We ran HSE06@PBE on AgLiClBr (P3m1) (+3% biaxial strain in the (10-10) plane, other dimensions held) and found that its computed lowest direct band-gap energy E_dir is 3.345 eV.